Computed values

non-crystalline In–Ga–Zn oxide with [In]:[Ga]:[Zn] = 2:1:2, O atom (bonded to 3 In and 1 Zn; 3.07 Å from the defect) at an O vacancy (charge +2; the missing O was bonded to 1 In and 3 Zn; nearest metals Zn at 1.8 Å, Zn at 2.7 Å, In at 3.1 Å, Zn at 3.5 Å and Ga at 3.6 Å); DFT (r2SCAN) (remark: not checked against measurements; a learned potential made the glass; includes a lasting rearrangement of the glass; without the cell's charged background, about 0.2 eV higher per unit of positive charge; with the core hole its sign may differ); initial-state chemical shift of the O 1s binding energy from its mean in the defect-free film: 0.08 eV; initial-state contribution to the O 1s binding energy shift, referenced to the same atom with no defect present: 0.21 eV
ion-pair production in the gas phase (e + Si2H5(NiPr2) → SiH2(NiPr2)⁺ + SiH3⁻ + e), parent molecule: (diisopropylamino)disilane; r²SCAN-D4//ωB97X-D3(BJ) (remark: not checked against measurements); thermochemical reaction threshold ΔE(0 K): 7.72 eV
conversion of adsorbed MoO2I2 and adsorbed aluminum into adsorbed MoO2I and adsorbed AlI on Mo(110); RPBE//rev-vdW-DF2; transition-state energy relative to the separately adsorbed reactants: 0.70 eV
β-Si3N4 in P6_3/m, No. 176, O_i, total magnetization (μB): 0 for q = 0, 1 for q = -1; hybrid DFT (HSE06) (remark: a lower electronic state was found; one charge is never the lowest (negative U); such values missed their lab check); E_rel (q = 0, from the q = -1 geometry): 2.68 eV; Huang–Rhys factor for lattice relaxation after the charge-state change -1 → 0, evaluated in charge state 0: 28; effective vibrational energy ħΩ of the charge 0 state along the 0/-1 configuration coordinate: 94 meV; effective vibrational energy ħΩ of the charge -1 state along the 0/-1 configuration coordinate: 55 meV
defect complex of an oxygen vacancy and an added sulfur atom near the a-Al2O3/a-InGaZn4O7 heterointerface, 0.2 Å into the a-Al2O3 from interface 1; hybrid DFT (HSE06) (remark: one site in one model; a metastable level; the glass itself may hold the carrier; includes a wider rearrangement of the stack; this method missed its lab check); (+4/+3) charge transition level above the VBM of amorphous InGaZn4O7: 2.20 eV
non-crystalline In–Ga–Zn oxide with [In]:[Ga]:[Zn] = 1:3:2, O atom (bonded to 2 Ga and 1 Zn; 2.67 Å from the defect) at interstitial H (charge -1; as a hydroxyl; nearest metals Zn at 2.4 Å, Zn at 2.5 Å, Zn at 2.8 Å, In at 2.9 Å and Ga at 2.9 Å); HSE06 on r²SCAN geometries (remark: such values missed their lab check; a learned potential made the glass; metals trap two of the electrons, and in HSE06 such forms are almost never as stable as charge +1); oxygen-17 quadrupolar coupling C_Q: 5.38 MHz
B2 ZrRu in Pm-3m, r2SCAN structure; LAK + Boltzmann transport with a constant mean free path (remark: not checked against measurements); orbital magnetoresistance with the field perpendicular to the current (three-axis average, field × mean free path = 100 T nm): 0.73 %; orbital magnetoresistance with the field perpendicular to the current (three-axis average, field × mean free path = 1000 T nm): 36 %; orbital LMR at B × MFP = 100 T nm (mean of three axes): 0.051 %; orbital LMR at B × MFP = 1000 T nm (mean of three axes): 1.0 %
Hf(OiPr)4 adsorbed on amorphous SiO2 with 4.1 OH per nm², coverage 0.34 per nm², reacted: split into HfC9H21O3 (on O) and C3H7O (on Si), 1 Hf-O bond opened; RPBE-D3//r²SCAN+rVV10 (remark: the same calculation in r2SCAN+rVV10 missed its lab check; one small patch, and a learned potential made the glass; counts from the monomer, though the vapour can be largely dimers; the surface is metastable, as it has a lower form; other products may be lower); reactive adsorption energy E_ads vs. gas-phase adsorbate (more negative = stronger binding): -1.45 eV
the Σ11 (441)/(-2-25)[1-10] asymmetric tilt grain boundary in fcc Ag; DFT (r2SCAN) (remark: not checked against measurements; a lower structure may exist; may depend on the cell's size); ideal work of separation referenced to relaxed pristine surfaces: 1.69 J/m2
Si(100)-(2×1), with one H on each dimer atom, band of the umbrella of CH3 bonded to O (mixed with the antisymmetric deformation of CH3 bonded to O; 3 modes per cell) at the reacting site after the step Si-H* + Si(nPr)(OMe)3 → Si-Si(nPr)(OMe)2* + MeOH, 1.2 nm² cell; r²SCAN+rVV10 (remark: the product may have lower forms); harmonic wavenumber of the lowest mode in the band: 1459 cm⁻¹; harmonic wave number of the uppermost mode in the band: 1467 cm⁻¹
gaseous CaMe⁻, singlet, anion of: methylcalcium; ωB97X-D3(BJ); zero-point energy: 0.863 eV; lowest harmonic vibrational frequency: 283 cm⁻¹; highest harmonic vibrational frequency: 3014 cm⁻¹
gas-phase dissociative electron attachment e⁻ + Zr(MeCp)2Me → Zr(MeCp)2 + CH3⁻; ωB97M-V//ωB97X-D3(BJ) (remark: not checked against measurements); thermochemical reaction threshold ΔE(0 K): 2.97 eV
wurtzite AlN alloyed with B at 25% of cation sites, where B-containing and B-free basal cation planes alternate, unstressed, Al36B12N48 simulation cell, collective (uniform) polarization switching through a layered hexagonal intermediate structure; r²SCAN+rVV10 (remark: not checked against measurements); energy barrier for polarization reversal: 352.2 meV per formula unit; energy of the switched state referenced to the as-built state, dopants staying on the same sites: 0.0 meV per formula unit
WOI3 in Pnnm; RPBE//rev-vdW-DF2 (remark: not checked against measurements; open d shells are described poorly without a U); harmonic-phonon ΔHf at 298 K relative to W(s), O2(g) at 1 bar and I2(g) at 1 bar: -0.594 eV/atom
ZnInGaO4 in R3m, Pt on Zn's site, ordered model, charge +2, 2 unpaired electrons, no free-carrier scattering, averaged over directions; PBEsol (partly with r²SCAN force constants) + T-matrix and Boltzmann transport (remark: the same calculation in r2SCAN missed its lab check on dopants that give free carriers; the defect's scattering is probably a little low; leaves out scattering by the defect's spin or reorientation; the real, disordered material conducts heat much less well); lattice thermal conductivity at 300 K for a defect concentration of 1 × 10¹⁷ cm⁻³: 23.2 W/(m·K); phonon thermal conductivity at 300 K and a defect density of 1 × 10¹⁸ cm⁻³: 22.8 W/(m·K); κL at 300 K with 1 × 10¹⁹ defects/cm³: 20.7 W/(m·K); lattice contribution to the thermal conductivity at 300 K with 1 × 10²⁰ defects per cm³: 14.2 W/(m·K); κ_lat(300 K) at a defect concentration of 1×10²¹ cm⁻³: 6.13 W/(m·K)
solid Mo(C11H19N2)O2Cl (C11H19N2 has SMILES CC(C)(C)c1cc(C(C)(C)C)[n-]n1), molecular crystal, space group Cc, 4 formula units per primitive cell; r²SCAN+rVV10//rev-vdW-DF2 (remark: the same calculation in rev-vdW-DF2 missed its lab check on differences between like compounds); magnitude of the static lattice energy (vibrations neglected): 120.2 kJ/mol; enthalpy of sublimation at 298 K, estimated as the static sublimation energy minus 2RT: 115.2 kJ/mol